{"compound": "transgranular (lattice) diffusion of Mo in fcc Ir", "method": "r²SCAN", "remark": "this method missed its lab check", "energy of substitutional Mo relative to the lowest-energy Mo configuration there [eV]": 0.00, "ΔE(Mo_Ir–V_Ir) vs. the lowest-energy Mo configuration there [eV]": 1.59}